DFT results

GGA-PBE run on Sn3GeSi2 (Imm2) finished: calculated bandgap energy = 0.0 eV
GGA-PBE run on CdZn5O6 (P3m1), +0.5% biaxial strain in the (0001) plane finished: out-of-plane strain normal to (0001) = -0.446 %